| crystal | space group | functional | result |
|---|---|---|---|
| TaNbPt | Fmm2 | r2SCAN | cell volume per atom 17 Å³ per atom |
| PdSnBi | F-43m | r2SCAN+rVV10 | mean Bader charge on palladium atoms -0.64 e; mean Bader charge on tin atoms 0.36 e; mean Bader charge on bismuth atoms 0.27 e |
| KAgPuBr5 | C2/c | r2SCAN+U | mean energy of the filled plutonium 5f states measured from the valence band edge -0.69 eV; bromine 4p occupation number per atom 5.4; mean energy of the filled bromine 4p states measured from the valence band edge -2.17 eV |
| Zr2TiNiPd3As4 | Pm | r2SCAN | zirconium 4d occupation number per atom 3.1; occupied Zr 4d band center relative to the Fermi level -2.93 eV; titanium 3d occupation number per atom 2.9; occupied Ti 3d band center relative to the Fermi level -2.25 eV; nickel 3d occupation number per atom 8.9; occupied Ni 3d band center relative to the Fermi level -2.08 eV |
| Sc2IrZn | Fm-3m | r2SCAN | PDOS(E_F) of scandium 3d orbitals per eV per atom of Sc 0.55; PDOS(E_F) of iridium 5d orbitals per eV per atom of Ir 0.27; PDOS(E_F) of zinc 3d orbitals per eV per atom of Zn 0.015 |
| HfIr5Al4 | P4/mmm | r2SCAN | N(E_F) including spin-orbit coupling 0.16 per eV per atom; E_coh (SOC) 6.27 eV atom⁻¹ |
| Sr4Ca3Ag2 | C2/m | r2SCAN | mean Bader charge on strontium atoms 0.86 e; mean Bader charge on calcium atoms 0.43 e; mean Bader charge on silver atoms -2.38 e |
| VMoCoPt | Pmmm | r2SCAN | absorptive part of the interband relative permittivity at 0.5 eV 64; absorptive part of the interband relative permittivity at 0.75 eV 64; absorptive part of the interband relative permittivity at 1 eV 62; absorptive part of the interband relative permittivity at 1.25 eV 49; absorptive part of the interband relative permittivity at 1.5 eV 42; absorptive part of the interband relative permittivity at 2 eV 33 |
| C18H13ClN2O | P-1 | r2SCAN+rVV10 | magnitude of the Cl quadrupole coupling constant 69.1 MHz; position of the highest-frequency peak in the chlorine NQR spectrum 34.6 MHz |
| Sc3Pd3Zn2 | P63/mcm | r2SCAN | cell volume per atom 18 Å³ per atom |
| GaNb3O9 | Pmc21 | r2SCAN | pressure coefficient of the band gap dE_g/dP 29.5 meV/GPa; calculated volume deformation potential of the band gap a_V -3.75 eV; calculated direct-gap volume deformation potential a_V -3.33 eV; bulk modulus under hydrostatic loading 127 GPa |
| CsGdPo2 | R-3m | r2SCAN+rVV10 | energy separation to the next valence band of the same spin 0.00 eV |
| C15H13Cl2N3O5 | Cc | r2SCAN+rVV10 | E_hull 345 meV atom⁻¹; energy of cohesion 4.91 eV atom⁻¹; density ρ 1.68 g/cm^3 |
| KMnP | P4/nmm | r2SCAN | bulk elastic modulus 31 GPa |
| Na10Co4O9 | P-1 | r2SCAN+U | enthalpy of formation -1.4 eV atom⁻¹ |
| MgZr3Zn4 | I4/mmm | r2SCAN | absorptive part of the interband relative permittivity at 3 eV 17; absorptive part of the interband relative permittivity at 5 eV 6.9 |